{"compound": "ordered CaSi0.5Ge0.5O3", "space_group": "Fm-3m", "method": "RPA@r²SCAN", "ΔH_f [eV/atom]": -2.8}
{"compound": "GeP2", "space_group": "Pa-3", "method": "PET-OMAD-S (machine-learned potential)", "ΔH_f [eV/atom]": 0.0}
{"compound": "CaBiS2Cl", "space_group": "C2/m", "method": "SevenNet-l3i5 (machine-learned potential)", "ΔH_f [eV/atom]": -1.3}
{"compound": "PtPdAgZn", "space_group": "Pmmm", "method": "HSE06 hybrid DFT", "ΔH_f [eV/atom]": -0.4}
{"compound": "Sr2SCl2", "space_group": "R-3m", "method": "PET-OMAD-S+D3(BJ) (machine-learned potential)", "ΔH_f [eV/atom]": -2.5}
{"compound": "BeCuAgGeTe4", "space_group": "I-4", "method": "r²SCAN+SOC", "ΔH_f [eV/atom]": -0.1}
{"compound": "Pd6Ge2S", "space_group": "P-62m", "method": "DFT (PBEsol)", "ΔH_f [eV/atom]": -0.4}
{"compound": "LiSc2O3H", "space_group": "Immm", "method": "HSE06 hybrid DFT", "ΔH_f [eV/atom]": -2.5}
{"compound": "ordered Ga0.75Al0.25P0.25Sb0.75", "space_group": "R3m", "method": "HSE06 hybrid DFT", "ΔH_f [eV/atom]": -0.3}
{"compound": "MgTlAlSeTe3", "space_group": "P1", "method": "TM", "ΔH_f [eV/atom]": -0.5}
{"compound": "Pt2CuSi", "space_group": "P4/mmm", "method": "MACE-MPA-0 (machine-learned potential)", "ΔH_f [eV/atom]": -0.4}
{"compound": "CuPdZnGa", "space_group": "F-43m", "method": "r2SCAN meta-GGA", "ΔH_f [eV/atom]": -0.3}